B2 AuZn [Pm-3m] by TASK (remark: not checked against measurements; the lattice has imaginary phonons at 295 K in one or more functionals) => product of bulk resistivity and electron mean free path, ρ₀λ, for constant mean free path 8.33 ×10⁻¹⁶ Ω m²
α-cristobalite SiO2(101) surface with 4.9 single silanols/nm², etch step (*O)3Hf(OH) + HCl(g) → (*O)3HfCl + H2O(g) (HCl replacing OH; Hf in place of the reacting Si atom), in-plane cell area of 1.63 nm² by HSE06-D3(BJ)//r2SCAN+rVV10 (remark: r2SCAN+rVV10 missed its lab check on barriers; a higher saddle may lie on the way; the saddle covers only a later part of the step) => energy barrier measured from the path's initial state 0.53 eV, transition state energy E_TS referenced to the free reactants -0.95 eV, overall E_a (max. rise from any state to a later one, incl. desorption) 1.02 eV